DFT results

compound, space group, system, functional, result, expt.
TiF2Cl2, Cmmm, -, PBE+D3(BJ), cell volume per atom 23.0 Å^3/atom, -
rhombohedral Ga1 Te1, #160, "2D sheet, 1 monolayer", PBE+D3(BJ), IP 5.32 eV, Ga1 Te1 (C2/m): ionisation energy 4.95 eV